r²SCAN gives tetragonal Ca3AlN3 [P4/mmm, no. 123] (+1% uniaxial deformation along [001]) an avg. transverse strain εT of -0.275 %.
r²SCAN gives chalcopyrite cadmium germanium arsenide (-1.5% uniaxial deformation along [110]) an avg. transverse strain εT of 0.449 %.
r²SCAN predicts that tetragonal TaVWRu [P4mm, no. 99] (-1.5% uniaxial deformation along [110]) has an avg. transverse strain εT of 0.514 %.
r²SCAN gives stannite Cu2HgSnSe4 (+1% uniaxial deformation along [110]) an avg. transverse strain εT of -0.330 %.
r²SCAN predicts that tetragonal ordered Ga0.25Al0.75P0.5Sb0.5 [P-4m2, no. 115] (-1% uniaxial deformation along [001]) has an avg. transverse strain εT of 0.317 %.
r²SCAN gives tetragonal VRu2Zn [P4/mmm, no. 123] (-0.5% uniaxial deformation along [110]) an avg. transverse strain εT of 0.167 %.
r²SCAN gives rhombohedral SrCu [R-3m, no. 166] (-2% uniaxial deformation along [0001]) an avg. transverse strain εT of 0.289 %.
r²SCAN gives SnSi7 [P3m1] (-1.6% uniaxial strain along [1-100]) an avg. transverse strain εT of 0.358 %.
r²SCAN predicts that tetragonal B5N4P [I-4, no. 82] (+0.8% uniaxial deformation along [001]) has an avg. transverse strain εT of -0.146 %.
r²SCAN gives tetragonal AlB2N2P [I-4m2, no. 119] (+1.5% uniaxial deformation along [001]) an avg. transverse strain εT of -0.372 %.
r2SCAN+D3(BJ) predicts that trigonal ZrSn2S4Se2 [P3m1, no. 156] (-1.5% uniaxial deformation along [11-20]) has an avg. transverse strain εT of 0.356 %.
r²SCAN predicts that Na2MgHgF6 [R3] (+0.5% uniaxial strain along [1-100]) has an avg. transverse strain εT of -0.195 %.
r2SCAN+D3(BJ) gives Pt2Se3Te [P3m1] (-1% uniaxial strain along [1-100]) an avg. transverse strain εT of 0.548 %.
r²SCAN predicts that trigonal ordered Sc0.25Ga0.25Al0.5N [P3m1, no. 156] (-1.5% uniaxial deformation along [0001]) has an avg. transverse strain εT of 0.400 %.
r²SCAN predicts that wurtzite ZnS [P63mc] (+2.4% uniaxial strain along [11-20]) has an avg. transverse strain εT of -0.718 %.
r2SCAN+D3(BJ) predicts that rhombohedral VS2 (vanadium disulfide) [R3m, no. 160] (-3.6% uniaxial deformation along [1-100]) has an avg. transverse strain εT of 0.846 %.
r²SCAN predicts that hexagonal ordered Mg0.5Zn0.5O [P-6m2, no. 187] (+2.4% uniaxial deformation along [1-100]) has an avg. transverse strain εT of -0.942 %.
r²SCAN predicts that hexagonal RuPd5 [P-62m, no. 189] (+1.5% uniaxial deformation along [11-20]) has an avg. transverse strain εT of -0.518 %.
r2SCAN+D3(BJ) predicts that trigonal Hf3SSe4Te [P3m1, no. 156] (+1% uniaxial deformation along [11-20]) has an avg. transverse strain εT of -0.185 %.
r²SCAN gives tetragonal Zr2As [I4/mmm, no. 139] (+2% uniaxial deformation along [001]) an avg. transverse strain εT of -0.481 %.
r²SCAN gives trigonal MgCa2F6 [P-31m, no. 162] (+3% uniaxial deformation along [0001]) an avg. transverse strain εT of -0.860 %.
r²SCAN gives tetragonal Fe4Al3 [I4/mmm, no. 139] (+1.5% uniaxial deformation along [001]) an avg. transverse strain εT of -0.509 %.
r²SCAN predicts that MgGeN2 [P3m1] (-3% uniaxial strain along [0001]) has an avg. transverse strain εT of 0.637 %.
r²SCAN gives Mg3CdTeS3 [R3m] (+1% uniaxial strain along [11-20]) an avg. transverse strain εT of -0.344 %.